{"formula": "AgAlSnS4", "sg": "I-4", "xc": "BEEF-vdW", "computed energy gap [eV]": 1.62}
{"formula": "LiAlS2 (lithium aluminum sulfide)", "sg": "No. 122", "xc": "DFT (PBEsol)", "C13 [GPa]": 42.47, "C33 [GPa]": 62.83, "C44 [GPa]": 33.75, "Poisson's ratio ν_H in the Hill approximation": 0.306, "longitudinal sound velocity v_l (polycrystalline) [km s⁻¹]": 6.048, "shear sound speed (polycrystalline) [km s⁻¹]": 3.200}